DFT results

Q: What does RPBE give for NH2 on an otherwise clean Ru(10-10) surface (associative (non-dissociative) adsorption at 1.09 nm⁻²)?
A: The shortest N_ads–Ru_surf bond distance is 2.12 angstrom.